ordered In₀.₂₅Al₀.₇₅As in P4̄3m, cubic, W in an interstitial position, chemically ordered alloy
functional: DFT-r2SCAN
shortest W–Al bond length, q = +3: 2.69 angstrom
shortest W–Al bond length, q = +2: 2.59 angstrom
shortest W–Al bond length, q = +1: 2.57 angstrom
shortest W–Al bond length, q = 0: 2.56 angstrom